DFT results

r2SCAN-D4/SMD//B3LYP-D4 run on the aqueous cleavage of the Si-Si bond of Si(OH)F-Si on an edge of a ten-atom cage cut from silicon and capped with H, as on a (100) face (a cluster model of silicon) by water, 3 further explicit waters, in pure water, an alternative to the lowest path found, associative path (remark: this method missed its lab check) finished: activation free energy at 25 °C (largest rise from the reactants or any earlier minimum) = 66.0 kJ mol⁻¹
LC-ωPBE-D3(BJ)/SMD//B3LYP-D4 run on hydrolytic cleavage of the Si-Si bond of Si(SiH3)F2-SiH3 in liquid water (cluster model for Si), neat H₂O, 3 added explicit H₂O, associative route other than the lowest-lying one located (remark: this method missed its lab check) finished: activation free energy at 25 °C (largest rise from the reactants or any earlier minimum) = 96.9 kJ mol⁻¹
LC-ωPBE-D3(BJ)/SMD//B3LYP-D4 run on cleavage of the Si–O bond in Si(OSiH3)(CH3)2-OSiH3, a molecular model of low-k organosilicate glass, by aqueous H3PO4, adduct-free direct pathway, 1 M etchant, 3 added explicit waters (remark: this method missed its lab check) finished: activation free energy at 25 °C (largest rise from the reactants or any earlier minimum) = 91.7 kJ mol⁻¹, log₁₀(k_TST/s⁻¹) per bond (25 °C, [etchant] = 1 M) = -3.3
PBE0-D3(BJ)/SMD//B3LYP-D4 run on the aqueous cleavage of the Sn-O bond of Sn(CH3)(OH)2-OSn(OH)2CH3 (a cluster model of a tin-oxo resist) by H2O2 (keeping its O-O bond), 3 further explicit waters, etchant at 1 mol/L, a path on which the metal first binds the new group (remark: this method missed its lab check; the metal has fewer neighbors than in many solids, so may react far more easily than its film; the metal may hold too few waters; ωB97M-V's barriers on metals are below measured ones; forms with a further bridge, which can be much lower, were left out) finished: activation free energy at 25 °C (largest rise from the reactants or any earlier minimum) = 21.7 kJ mol⁻¹, log₁₀(k_TST/s⁻¹) per bond (25 °C, [etchant] = 1 M) = 9.0
ωB97M-V/SMD//B3LYP-D4 run on cleavage of the Ga–Sb bond by HCl in water for the Ga(OH)2(H2O)-SbH2 cluster model of GaSb, 3 more waters included explicitly, 1 mol dm⁻³ etchant with its components already associated, metal first takes up the new ligand (remark: this method missed its lab check; the metal has fewer neighbors than in many solids, so may react far more easily than its film; the metal may hold too few waters; ωB97M-V's barriers on metals are below measured ones) finished: activation free energy at 25 °C (largest rise from the reactants or any earlier minimum) = 101.2 kJ mol⁻¹, log10 of the Eyring rate constant per bond (s⁻¹) at 25 °C and 1 M preassociated etchant = -4.9
ωB97M-V/SMD//B3LYP-D4 run on cleavage of the Si–C bond in Si(OH)3-CH3, a molecular model of low-k organosilicate glass, by aqueous HF, with 3 extra explicit water molecules and 1 M etchant, via an associative route (remark: this method missed its lab check) finished: activation free energy at 25 °C (largest rise from the reactants or any earlier minimum) = 161.0 kJ mol⁻¹, log₁₀(k_TST/s⁻¹) per bond (25 °C, [etchant] = 1 M) = -15.4, log10 of the bimolecular Eyring rate constant per bond (L mol⁻¹ s⁻¹, 25 °C, dilute limit) = -15.4
PBE0-D3(BJ)/SMD//B3LYP-D4 run on F⁻ attack on a ScF2(H2O)-OSc(OH)2(H2O) cluster representing Sc2O3 with Sc–O bond rupture in aqueous medium, explicit solvation by 3 further H2O, 1 mol dm⁻³ etchant, mechanism in which the metal first coordinates the new ligand (remark: this method missed its lab check; the metal has fewer neighbors than in many solids, so may react far more easily than its film; the metal may hold too few waters; ωB97M-V's barriers on metals are below measured ones; forms with a further bridge, which can be much lower, were left out) finished: activation free energy at 25 °C (largest rise from the reactants or any earlier minimum) = 46.1 kJ mol⁻¹, log₁₀(k_TST/s⁻¹) per bond (25 °C, [etchant] = 1 M) = 4.7
r2SCAN-D4/SMD//B3LYP-D4 run on breaking of the germanium-germanium bond in GeH2F-GeH3 (a molecular model of germanium) by liquid water, associative pathway in pure water, 3 extra explicit H2O (remark: this method missed its lab check; ωB97M-V's barriers for Ge and SiGe are far above those from measured etch rates) finished: activation free energy at 25 °C (largest rise from the reactants or any earlier minimum) = 139.9 kJ mol⁻¹, per-bond log10 TST rate (rate in s⁻¹) in water alone at T = 25 °C = -11.7
ωB97M-V/SMD//B3LYP-D4 run on cleavage of the Hf–O bond by HCl in water for the Hf(OH)3-OHf(OH)3 cluster model of HfO2, 3 more waters included explicitly, 1 mol dm⁻³ etchant with its components already associated, metal first takes up the new ligand (remark: this method missed its lab check; the metal has fewer neighbors than in many solids, so may react far more easily than its film; the metal may hold too few waters; ωB97M-V's barriers on metals are below measured ones; forms with a further bridge, which can be much lower, were left out) finished: activation free energy at 25 °C (largest rise from the reactants or any earlier minimum) = 57.1 kJ mol⁻¹, log10 of the Eyring rate constant per bond (s⁻¹) at 25 °C and 1 M preassociated etchant = 2.8
ωB97M-V/SMD//B3LYP-D4 run on the aqueous cleavage of the Ge-Si bond of GeH(SiH3)F-SiH3 (a cluster model of SiGe) by HF2⁻, 3 further explicit waters, etchant at 1 mol/L, an alternative to the lowest path found, associative path (remark: this method missed its lab check; ωB97M-V's barriers for Ge and SiGe are far above those from measured etch rates) finished: activation free energy at 25 °C (largest rise from the reactants or any earlier minimum) = 144.3 kJ mol⁻¹
r2SCAN-D4/SMD//B3LYP-D4 run on F⁻ attack on a Ge(SiH3)(OH)2-SiH3 cluster representing SiGe with Ge–Si bond rupture in aqueous medium, with 2 extra explicit water molecules and 1 M etchant, via an associative route (remark: this method missed its lab check; ωB97M-V's barriers for Ge and SiGe are far above those from measured etch rates) finished: activation free energy at 25 °C (largest rise from the reactants or any earlier minimum) = 103.5 kJ mol⁻¹, log₁₀(k_TST/s⁻¹) per bond (25 °C, [etchant] = 1 M) = -5.3
LC-ωPBE-D3(BJ)/SMD//B3LYP-D4 run on Si–N bond cleavage by aqueous HF2⁻ in the silicon nitride cluster model Si(NHSiH3)2(OH)-NHSiH3, with 3 extra explicit water molecules and 1 M etchant, via an associative route (remark: this method missed its lab check; ωB97M-V's Si-N barriers are far below those from measured etch rates) finished: activation free energy at 25 °C (largest rise from the reactants or any earlier minimum) = 61.3 kJ mol⁻¹, log₁₀(k_TST/s⁻¹) per bond (25 °C, [etchant] = 1 M) = 2.0